Formula, Space group, System, Method, Remark, Formation energy E_f [eV]
MgZn2O3, P21, "point defect Zn_Mg^{0}, 24-atom host supercell, chemical potentials taken from the elemental phases", PBE, -, 2.44
GaAlN2, P3m1, "point defect Al_i^{0}, referenced to the elemental phases, 32 atoms per supercell, biaxial ε∥ = +1.6% in (0001)", PET-OMat-S (machine-learned potential), -, 7.83
HfTi2N3, I4/mmm, "point defect V_N^{0} (next to 1 Hf and 5 Ti), 30-atom host supercell, chemical potentials taken from the elemental phases", PBE, -, 2.87
TiZrCN, P4/mmm, "point defect V_Ti^{0}, 32-atom host supercell, chemical potentials taken from the elemental phases", r2SCAN, -, 4.16
InGaSeTe, P-6m2, "point defect Ga_In^{0}, 32-atom host supercell, chemical potentials taken from the elemental phases", PET-OMAD-S (machine-learned potential), doubtful: it includes the strain energy of another functional's geometry, -0.16
Zr2SSe3, Cm, "point defect Se_S^{0}, 36-atom host supercell, chemical potentials taken from the elemental phases", rev-vdW-DF2, -, 0.52
Si3GeSn2, P3m1, "point defect V_Sn^{0} (site 2 of 2), 24-atom host supercell, chemical potentials taken from the elemental phases", vdW-DF-cx, doubtful: it includes the strain energy of another functional's geometry, -0.42
Mg2GaAl3O8, Cm, "point defect V_O^{0} (site 1 of 8), 28-atom host supercell, chemical potentials taken from the elemental phases", TPSS, doubtful: it includes the strain energy of another functional's geometry, 6.35
SnSiS2Se2, C2, "point defect Si_Sn^{0}, +3% biaxial strain in the (001) plane ({110} in the parent tetragonal cell), 30-atom supercell, referenced to the pure elements", PBE, -, -0.52
La3AgGeS7, P63, "neutral S vacancy (site 3 of 3), 24-atom cell, from the pure elements", revPBE+D3(BJ), -, 2.24
Sn2GeSiO8, C2/m, "point defect Si_Sn^{0}, 36-atom host supercell, chemical potentials taken from the elemental phases", revPBE+D3(BJ), doubtful: it includes the strain energy of another functional's geometry, -1.80
RuO2, P42/mnm, "neutral O interstitial, 24-atom cell, O-rich", PBEsol, -, 2.91
Y2Sc3N5, C2/m, "neutral Sc vacancy (site 1 of 2), 30-atom cell, from the pure elements", PBEsol, -, 9.04
WMoSSe3, P3m1, "point defect V_S^{0}, 24-atom host supercell, chemical potentials taken from the elemental phases", LDA, doubtful: it includes the strain energy of another functional's geometry, 4.16
ZnO, Immm, "point defect V_O^{0}, (110) biaxial strain ε = -1%, 32-atom cell, O-rich limit", PBE+D3(BJ), doubtful: it includes the strain energy of another functional's geometry, 4.13
HfSnO4, Cm, "point defect V_O^{0} (site 2 of 8), 36-atom host supercell, chemical potentials taken from the elemental phases", SevenNet-0+D3(BJ) (machine-learned potential), -, 5.62
CdI2-type MgCl2, -, "point defect V_Mg^{0}, (0001) biaxial strain ε = +1%, 27-atom cell, Mg-rich limit", MACE-MPA-0+D3(BJ) (machine-learned potential), -, 7.12
NbWS2Te2, P-6m2, "point defect W_Te^{0}, 24-atom host supercell, chemical potentials taken from the elemental phases", optB88-vdW, doubtful: it includes the strain energy of another functional's geometry, 2.28
Si5C4Ge, Cm, "point defect H_i^{0}, 30-atom host supercell, chemical potentials taken from the elemental phases", r2SCAN, -, 0.63
NbP, I41md, "point defect V_P^{0}, supercell size: 36 atoms, chemical potential limit: P-rich", r2SCAN, doubtful, 4.20
IrCu2Al3, Cmmm, "point defect V_Al^{0} (8-fold site), 24-atom host supercell, chemical potentials taken from the elemental phases", PBEsol, -, 1.47
WTi3C4, R-3m, "point defect C_i^{0}, 32-atom host supercell, chemical potentials taken from the elemental phases", PBEsol, doubtful: it includes the strain energy of another functional's geometry, 4.32
awaruite (Ni3Fe), -, "point defect H_i^{0}, supercell size: 32 atoms, chemical potential limit: Fe-rich", MACE-MPA-0 (machine-learned potential), -, -0.02
ScGa3Al2N6, Cm, "point defect V_N^{0} (site 1 of 6), 36-atom host supercell, chemical potentials taken from the elemental phases", SevenNet-0 (machine-learned potential), -, 4.47